DFT results

According to DFT-r2SCAN, the (Ca_Hf + Mg_Hf) complex in monoclinic hafnium oxide (remark: Ca_Hf–Mg_Hf(-4) may not be converged) has a lowest energy found relative to the nearest-neighbour configuration for defects 4.54 Å apart in charge state -4 of -0.13 eV.
According to DFT-r2SCAN, the (Al_Si + Be_Si) complex in 4H-silicon carbide has a lowest energy found relative to the nearest-neighbour configuration for defects 4.36 Å apart in charge state -3 of -0.35 eV.
At the DFT-r2SCAN level, the (B_Ga + Ca_Ga) complex in wurtzite gallium nitride shows a lowest energy found relative to the nearest-neighbour configuration for defects 4.5 Å apart in charge state -1 of 0.37 eV.
According to DFT-r2SCAN, the (C_O + Ge_Zr) complex in monoclinic zirconia in P2₁/c, No. 14 has a lowest energy found relative to the nearest-neighbour configuration for defects 3.88 Å apart in charge state -2 of 1.28 eV, a lowest energy found relative to the nearest-neighbour configuration for defects 4.05 Å apart in charge state -2 of 1.56 eV, a lowest energy found relative to the nearest-neighbour configuration for defects 4.27 Å apart in charge state -2 of 1.20 eV, a lowest energy found relative to the nearest-neighbour configuration for defects 4.4 Å apart in charge state -2 of 1.32 eV, a lowest energy found relative to the nearest-neighbour configuration for defects 4.47 Å apart in charge state -2 of 1.59 eV and a lowest energy found relative to the nearest-neighbour configuration for defects 4.52 Å apart in charge state -2 of 1.22 eV.
According to DFT-r2SCAN, Zn on Al's site next to Zn on Al's site in wurtzite AlN in P63mc has a lowest energy found relative to the nearest-neighbour configuration for defects 4.37 Å apart in charge state -2 of -0.28 eV.